DFT results

monoclinic HfO2(-111) hydroxylated to 2.3 bridged and 2.3 terminal OH groups/nm², C atom (in C8H24N4Ta; bonded to 3 H and N; one of 8 alike) of the adsorbed product of the step O-H* + Ta(NMe2)5 → O-Ta(NMe2)4* + HNMe2, at a coverage of 0.76/nm²; r²SCAN ΔSCF on r²SCAN+rVV10 geometries (remark: its lab check passed, but had no case like this; the product may have lower forms); C 1s core-level binding energy (CLBE, from the surface's pre-adsorption vacuum level, aligned to one measured peak) 290.72 eV
low-cristobalite SiO2 (101) facet terminated by single silanols at 4.9/nm², C atom (in a molecule with no bond to the surface; bonded to 3 H and C; C-C 1.51 Å; one of 3 alike) of intact adsorbed Zr(NEtMe)4, at a coverage of 0.61/nm²; HSE06 ΔSCF on r²SCAN+rVV10 geometries (remark: its lab check passed, but had no case like this; at best metastable, as a reacted form is lower); C 1s core-level binding energy (CLBE, from the surface's pre-adsorption vacuum level, aligned to one measured peak) 289.92 eV
bare a-Al2O3, C atom (bonded to 3 H, and to Al of the surface) of intact adsorbed GaMe3, at a coverage of 0.90/nm²; r²SCAN ΔSCF on r²SCAN+rVV10 geometries (remark: its lab check passed, but had no case like this; one small patch, and a learned potential made the glass; partly dissociated, with a bond stretched by over 18%; at best metastable, as a reacted form is lower); C 1s core-level binding energy (CLBE, from the surface's pre-adsorption vacuum level, aligned to one measured peak) 289.69 eV